With r²SCAN with spin–orbit coupling, we obtain for Li$_{2}$TlInTe$_{4}$ in No. 82 a VB split-off energy of 0.84 eV, a valence-band spin splitting Δ$_{v}$ of 0.00 meV, a spin-splitting parameter α of the valence band of 0.10 eV Å, a CB spin splitting of 11 meV and a linear spin-splitting coefficient of the conduction band of 0.38 eV Å. Calculations on SrCaHfSnO$_{6}$ in No. 216 with r²SCAN with spin–orbit coupling yield a VB split-off energy of 0.018 eV, a valence-band spin splitting Δ$_{v}$ of 0.00 meV and a CB spin splitting of 0.00 meV. With r²SCAN with spin–orbit coupling, we obtain for Ca$_{2}$TeI$_{2}$ in No. 166 a VB split-off energy of 0.82 eV, a valence-band spin splitting Δ$_{v}$ of 0.00 meV, a spin-splitting parameter α of the valence band of 0.00 eV Å, a CB spin splitting of 0.00 meV and a linear spin-splitting coefficient of the conduction band of 0.00 eV Å. Calculations on AcScO$_{3}$ in No. 74 with r²SCAN with spin–orbit coupling yield a VB split-off energy of 0.16 eV, a valence-band spin splitting Δ$_{v}$ of 0.00 meV, a spin-splitting parameter α of the valence band of 0.00 eV Å, a CB spin splitting of 0.00 meV and a linear spin-splitting coefficient of the conduction band of 0.00 eV Å. Calculations on Zn$_{2}$SnSe$_{4}$ in No. 121 with r²SCAN with spin–orbit coupling yield a VB split-off energy of 0.37 eV, a valence-band spin splitting Δ$_{v}$ of 0.00 meV, a spin-splitting parameter α of the valence band of 0.14 eV Å, a CB spin splitting of 0.00 meV and a linear spin-splitting coefficient of the conduction band of 0.12 eV Å. With r²SCAN with spin–orbit coupling, we obtain for zinc phosphide in No. 206 a VB split-off energy of 0.033 eV, a valence-band spin splitting Δ$_{v}$ of 0.00 meV, a spin-splitting parameter α of the valence band of 0.00 eV Å, a conduction-band spin-orbit splitting Δ$_{SO}$ of 0.006 eV and a CB spin splitting of 0.00 meV. With r²SCAN with spin–orbit coupling, we obtain for mercury sulfide in No. 223 a VB split-off energy of 0.027 eV, a valence-band spin splitting Δ$_{v}$ of 0.00 meV, a spin-splitting parameter α of the valence band of 0.00 eV Å, a CB spin splitting of 0.00 meV and a linear spin-splitting coefficient of the conduction band of 0.00 eV Å. Calculations on copper vanadium selenide in No. 215 with r²SCAN with spin–orbit coupling yield a VB split-off energy of 0.059 eV, a valence-band spin splitting Δ$_{v}$ of 0.00 meV and a CB spin splitting of 0.00 meV. With r²SCAN with spin–orbit coupling, we obtain for ordered Na$_{1.5}$Li$_{0.5}$Se in No. 115 a VB split-off energy of 0.34 eV, a valence-band spin splitting Δ$_{v}$ of 0.00 meV and a CB spin splitting of 0.00 meV. Calculations on stannite CuZn$_{2}$GaSe$_{4}$ in No. 121 with r²SCAN with spin–orbit coupling yield a VB split-off energy of 0.16 eV, a valence-band spin splitting Δ$_{v}$ of 1 meV, a spin-splitting parameter α of the valence band of 0.10 eV Å and a CB spin splitting of 0.00 meV. Calculations on LiTlS$_{2}$ in No. 122 with r²SCAN with spin–orbit coupling yield a VB split-off energy of 0.064 eV, a valence-band spin splitting Δ$_{v}$ of 0.00 meV and a CB spin splitting of 0.00 meV. Calculations on Rb$_{2}$KIrH$_{6}$ in No. 225 with r²SCAN with spin–orbit coupling yield a VB split-off energy of 0.61 eV, a valence-band spin splitting Δ$_{v}$ of 0.00 meV, a spin-splitting parameter α of the valence band of 0.00 eV Å, a CB spin splitting of 0.00 meV and a linear spin-splitting coefficient of the conduction band of 0.00 eV Å.